| formula | space group | theory | formation enthalpy [eV/atom] |
|---|---|---|---|
| Ca2Pt4CuAl3 | P-4m2 | r2SCAN meta-GGA | -0.97 |
| BaYCuTeS2 | Cmcm | r2SCAN+rVV10 | -1.77 |
| Ba2Cu2AmNbO8 | P4/mmm | r2SCAN+U | -2.60 |
| Mn2RuPt9 | P4/mmm | r2SCAN meta-GGA | -0.33 |